{"compound": "hydrogenated amorphous carbon with 36 atomic percent hydrogen (simulated as C96H54)", "system": "reaction C=C + HF → C(F)-CH of one molecule with one C=C bond, at one 1.37 Å bond picked for a low product, with the attacked C bonded to 1 H and 2 C, and the double bond's other C to 3 C at angles of 108° and 127° to the bond, with the molecule beside it, before it reacts", "method": "r²SCAN+rVV10", "remark": "the glass is a bond-switching model", "Bader charge on C at the site of attack [e]": -0.10, "Bader charge of the double bond's other C [e]": 0.04, "atoms-in-molecules (AIM) net charge of the molecule's fluorine [e]": -0.78, "net atomic charge of the transferred H from Bader analysis [e]": 0.73}
{"compound": "anatase TiO2 with 1 Ti replaced by Hf in a supercell of 8 formula units", "system": "(001) epilayer with 0% biaxial strain, sp. gr. P-42m", "method": "r²SCAN+rVV10", "remark": "not checked against measurements", "energy cost of straining the stress-free cell [meV per formula unit]": 0.0, "average biaxial stress (+ tensile, − compressive) [GPa]": 0.0}
{"compound": "C(ads) on NiAl(110), Al/Ni-terminated", "method": "RPBE//rev-vdW-DF2", "remark": "the same calculation in rev-vdW-DF2 missed its lab check", "formation energy relative to CH4(g) and H2(g) [eV]": 2.40}
{"compound": "freestanding (101)-oriented tetragonal ZrO2 (P42/nmc) thin film with a thickness of 6 cation layers", "system": "indexed on a 3.6 × 3.6 × 5.2 Å cell, 1×2 cell, bare, doped with 2 Y for Zr and 1 O vacancy per 91 Å² cell, dopants in the outermost cation layer", "method": "PBEsol on r²SCAN+rVV10 geometries", "remark": "not checked against measurements", "dopant formation energy with bixbyite Y2O3 as source and monoclinic ZrO2 as sink [eV per Y]": -0.773, "Δ(E_vac,near − E_vac,far) on doping (faces near to and far from the dopants) [eV]": -0.38}
{"compound": "Ti(CH3)I3 on the γ-TiAl(110) surface terminated by Al", "method": "rev-vdW-DF2", "d_max(Ti-I) within the adsorbate [angstrom]": 2.91}
{"compound": "α-cristobalite SiO2(101) with 4.9 single silanols per nm²", "system": "reaction O-H* + Ru(EtCp)2 → O-Ru(EtCp)* + EtCpH (Ru(EtCp)2 = bis(ethylcyclopentadienyl)ruthenium) at a full inhibitor layer of (dimethylamino)trimethylsilane (bound by SiMe3(NMe2) + H* → SiC3H9* + C2H7N; 2.5 per nm²), 1.63 nm² cell, gas at 10 Pa", "method": "transition-state theory on HSE06-D3(BJ)//r²SCAN+rVV10", "remark": "not checked against measurements; a higher saddle may lie on the way; with estimated vibrations", "Arrhenius Ea of the reaction from the adsorbed state at 250 °C [eV]": 4.07, "log10 of the forward rate constant from the adsorbed state (s⁻¹) at 250 °C": -28.2, "common logarithm of the rate coefficient for the reverse process (per second) at 250 °C": 6.9, "base-10 logarithm of the reactive sticking coefficient, 250 °C": -40.9}
{"compound": "bare Ru(0001)", "system": "one impact of a neutral 25 eV H atom, incident along the normal, aimed at a point 0.1 Å from the highest Ru atom, on a line that passes 0.10 Å from Ru at the top and 1.48 Å from Ru 2.0 Å below the top, slab at 0 K, depths below the host's highest atom, negative above it", "method": "r²SCAN molecular dynamics", "remark": "the pseudopotentials make the closest collision's repulsion too high; one trajectory, not a mean; leaves out the loss to the electrons, which may be larger", "projectile depth position (t = 0.1 fs) [angstrom]": -2.81, "projectile depth position (t = 1 fs) [angstrom]": -2.18, "projectile depth position (t = 1.9 fs) [angstrom]": -1.55, "projectile depth position (t = 2.8 fs) [angstrom]": -0.93, "projectile depth position (t = 3.3 fs) [angstrom]": -0.76, "projectile depth position (t = 4.4 fs) [angstrom]": -1.24}
{"compound": "Al_In + H near the interface of amorphous Al2O3 on amorphous In3GaZn2O8", "system": "z = 0.1 Å into amorphous Al2O3, with z = 0 at interface 1", "method": "HSE06", "remark": "one site in one model; includes a wider rearrangement of the stack; not checked against measurements", "passivation reaction energy referenced to H2 molecules, with the Fermi level at mid-gap of amorphous In3GaZn2O8 (negative = exothermic) [eV]": -2.13}
{"compound": "reaction Ru(C6H6)(g) → Ru(g) + C6H6(g)", "method": "CCSD(T)//ωB97X-D3(BJ)", "remark": "not checked against measurements; some of this molecule's thresholds have a large triples correction; an atom's spin-orbit lowering may be too small", "bond dissociation energy at 0 K [eV]": 2.05}
{"compound": "W cluster of 2 atoms on β-Si3N4(10-10) carrying 4.5 NH2/nm² and 4.5 NH/nm²", "system": "lowest-energy flat-lying configuration", "method": "r²SCAN+rVV10", "remark": "may include a change of the surface itself", "shortest W-W distance in the cluster [angstrom]": 2.14, "closest contact with a surface N atom [angstrom]": 2.33, "net atomic charge summed over the cluster, Bader method [e]": 0.04, "sum of the Hirshfeld spin moments of the cluster atoms [μB]": 0.2, "cluster–support adhesion energy, E_adh (gas-phase cluster fixed in the adsorbed geometry as reference, positive for binding) [eV]": 2.05}
{"compound": "reaction NiCp2* → Ni(cyclo[CCHCHCHCH])(Cp)* + H* on Ni/Si-terminated NiSi(111) precovered with 2.6 H per nm²", "system": "A = 1.54 nm²", "method": "rev-vdW-DF2", "remark": "this method missed its lab check on clean surfaces' barriers; any barrier to entering the layer is left out", "Ea,app (from the gas-phase reactant) [eV]": -0.50}
{"compound": "gas-phase dissociative electron attachment e⁻ + APTES → CH3CH2OSi(CH2CH2CH2)(OCH2CH3)2⁻ (rearranged) + NH2", "system": "parent molecule: (3-aminopropyl)triethoxysilane", "method": "PBE0-D3(BJ)//ωB97X-D3(BJ)", "remark": "not checked against measurements", "Eth (thermochemical, 0 K) [eV]": 2.35}
{"compound": "TiN (titanium(III) nitride)", "space_group": "Fm-3m", "system": "freestanding 2.96 nm (100) film, conduction along [011] at 300 K, 14 atomic planes thick", "method": "r2SCAN", "remark": "not checked against measurements", "G_ball/W [G₀/nm]": 46.1, "ballistic conductance normalised to cross-sectional area [×10¹⁵ S/m²]": 1.20, "area-normalized ballistic conductance relative to bulk": 0.958, "electrical conductivity normalized to the bulk value for the same constant relaxation time": 0.924}
{"compound": "gaseous TiClBr2", "system": "name: dibromochlorotitanium", "method": "r²SCAN-D4//ωB97X-D3(BJ)", "remark": "not checked against measurements", "adiabatic ionisation energy [eV]": 8.47, "VEA [eV]": 1.63, "EA_adiab [eV]": 1.99, "vertical photodetachment energy of the anion [eV]": 2.39}
{"compound": "gaseous Ir(CO)(PF3)", "system": "name: carbonyl(trifluorophosphine)iridium", "method": "ωB97X-D3(BJ)", "interatomic distance d(Ir-C) [angstrom]": 1.932, "interatomic distance d(Ir-P) [angstrom]": 2.213, "angle between the Ir–C and Ir–P bonds [degrees]": 177}
{"compound": "gaseous OsCp⁻", "system": "triplet, anion of: (cyclopentadienyl)osmium", "method": "ωB97M-V//ωB97X-D3(BJ)", "remark": "the singlet is spin-contaminated, so the true gap is probably about twice this; a ground state's spin is unsure", "relative electronic energy of the singlet (triplet = 0) [eV]": 0.15}
{"compound": "amorphous Ta2O5 with 4.7 OH per nm²", "system": "reaction [C2H3O2]H* + Ru(EtCp)2 → [C2H3O2]Ru(EtCp)* + EtCpH (Ru(EtCp)2 = bis(ethylcyclopentadienyl)ruthenium) at a full inhibitor layer of acetic acid (bound by AcOH + OH* → C2H3O2* + H2O; 3.9 per nm²), less one molecule per cell,, 1.27 nm² cell", "method": "HSE06-D3(BJ)//r²SCAN+rVV10", "remark": "not checked against measurements; from a constrained structure, not a true saddle; one patch of a glass that a learned potential made; the slab has a lower form", "ETS − E(separated reactants) [eV]": 1.08, "Ea from the adsorbed state [eV]": 2.69}
{"compound": "gaseous n-C4F9", "system": "name: nonafluorobutyl radical", "method": "ωB97M-V//ωB97X-D3(BJ)", "E(cation, optimized) − E(cation, neutral geometry) [eV]": -1.33, "ΔE_relax (anion, neutral geometry → anion geometry) [eV]": -1.00}
{"compound": "AlSb (aluminium antimonide)", "space_group": "F-43m", "system": "interstitial Mo (Mo_i)", "method": "r²SCAN+rVV10 with HSE06 band edges", "remark": "a lower state may be missing; spin-orbit coupling matters here, and is left out; less sure for a partly filled d or f shell", "(+1/0) thermodynamic transition level above the valence band edge [eV]": 0.58, "(+1/0) thermodynamic transition level below the conduction band edge [eV]": 1.18}
{"compound": "interstitially incorporated N2 molecule in amorphous gallium-zinc oxide (Ga:Zn molar ratio of 1:5)", "system": "average over void-adjacent sites, EF = EC, referenced to gas-phase N2", "method": "HSE06 (relaxed in HSE06)", "remark": "a learned potential made the glass; not checked against measurements; without dispersion", "formation energy in charge state 0 [eV]": 1.12}
{"compound": "the Σ67 (776)[1-10] symmetric tilt grain boundary in bcc W", "method": "r²SCAN + Landauer transport", "remark": "this method missed its lab check; may not be converged", "specific resistance [fΩ m²]": 1.46, "mean electron reflection probability [%]": 55.2, "specific Landauer conductance (per unit area) [×10¹⁵ S/m²]": 0.3783}
{"compound": "CH3N(CH3)CH2CHCH2/θ-CuAl2(001) (Al-terminated)", "method": "rev-vdW-DF2", "change in zero-point energy upon adsorption [eV]": 0.04, "net Bader charge of the adsorbate [e]": -1.45, "work function change upon adsorption at one adsorbate per 1.46 nm² [eV]": -0.60, "maximum harmonic vibrational wavenumber of the adsorbate [1/cm]": 3035}
{"compound": "WCl5(ads) on bare α-phase Al2O3(0001)", "system": "coverage 0.73 × 10¹⁴ cm⁻², molecular state", "method": "r²SCAN+rVV10", "remark": "at best metastable, as a reacted form is lower in r2SCAN+rVV10; a bond of the surface opens", "distortion energy of the surface on adsorption [eV]": 4.89, "molecular deformation energy on adsorption [eV]": 2.45, "E_int between the deformed adsorbate and surface [eV]": -10.49, "non-local dispersion part of the adsorption energy [eV]": -0.49, "change in zero-point energy upon adsorption [eV]": 0.04, "maximum harmonic frequency of the adsorbate [1/cm]": 403}
{"compound": "wurtzite GaN with Ti on 18.8% of the cation sites and compensating vacancies on 6.25% of the cation sites", "system": "stress-free, one quasi-random Ga36Ti9N48 cell", "method": "r²SCAN+rVV10", "cell volume normalised by the number of cation sites [Å3]": 22.97, "c/a lattice parameter ratio": 1.603, "ū (cell-averaged internal parameter)": 0.3815}